DFT results

When gaseous Mo(NtBu)(OH) (name: (tert-butylimido)(hydroxo)molybdenum) is calculated with ωB97M-V without VV10//ωB97X-D3(BJ), the net dipole moment is 0.99 D. When gaseous NbF4(OH) is calculated with PBE0-D3(BJ), the permanent electric dipole moment is 2.08 D, the ε_HOMO is -11.14 eV, the theoretical H-L gap is 8.00 eV, the zero-point energy (ZPE) is 58.4 kJ/mol, the standard entropy S° at 298 K is 367 J/(mol K) and the strongest IR band position (harmonic) is 695 cm-1. We ran PBE0-D3(BJ) on gaseous Sb(iBu)3 and found that its permanent electric dipole moment is 0.84 D, its ε_HOMO is -6.07 eV, its theoretical H-L gap is 5.86 eV, its zero-point energy (ZPE) is 958.4 kJ/mol, its standard entropy S° at 298 K is 585 J/(mol K) and its strongest IR band position (harmonic) is 3109 cm-1. We ran ωB97X-D3(BJ) on gaseous Nb(CH3)Cl4 and found that its net dipole moment is 1.37 D. When a two-atom system of uncharged Ru and Pd in free space (lowest state found, a positive value means Pd is the positive end of the dipole) is calculated with scalar-relativistic r2SCAN, the dipole moment function μ(R) at R = 0.35 Å is -1.41 D, the dipole moment function μ(R) at R = 0.4 Å is -0.98 D, the dipole moment function μ(R) at R = 0.45 Å is -1.10 D, the dipole moment function μ(R) at R = 0.5 Å is -1.26 D, the dipole moment function μ(R) at R = 0.6 Å is -1.20 D and the dipole moment function μ(R) at R = 0.7 Å is -2.00 D. We ran ωB97M-V without VV10//ωB97X-D3(BJ) on gaseous GeEt2 (name: diethylgermanium) and found that its net dipole moment is 0.90 D. When gaseous SbO2(OH) (name: hydroxodioxoantimony) is calculated with ωB97M-V without VV10//ωB97X-D3(BJ), the net dipole moment is 2.24 D. We ran rev-vdW-DF2 on gaseous Al2(C5H9O2)2(C4H9)4 (C5H9O2 has SMILES [O-]CC1CCCO1, C4H9 has SMILES [CH2-]C(C)C) (from the crystal with space group P-1, 1 formula unit per primitive cell) and found that its permanent electric dipole moment (μ) is 0.00 D, its average Al-O bond distance is 2.017 angstrom and its average Al-C bond distance is 1.995 angstrom.